When NaMn₂InS₄ in P-3m1, no. 164 (element: Mn) is calculated with r2SCAN+U+V (U and V by linear response), the highest r2SCAN+U+V on-site magnetic moment is 4.37 μB.
When RbNb2WRe3Te6 in Pm is calculated with DFT-r2SCAN, the bulk modulus K is 21 GPa.
We ran DFT-r2SCAN on BaSeS in Cc and found that its theoretical electronic band gap is 1.48 eV.
We ran r2SCAN+rVV10 on KPdS2 in C2/m and found that its calculated density is 3.86 g cm⁻³, its E_hull (compound itself excluded from the hull) is 28 meV/atom and its crystal binding energy relative to isolated atoms is 3.68 eV/atom.